First-principles data

- ScHf2N3 (P-3m1): r²SCAN highest vibration at Γ, without the longitudinal shift 537 cm⁻¹, lowest optical vibration 109 cm⁻¹, frequency of Sc in step with its own copies 248 cm⁻¹
- CuHg2BSe4 (I-4): HSE calculated least direct gap 0.76 eV, density 7.30 g/cm³, energy above competing phases 25 meV/atom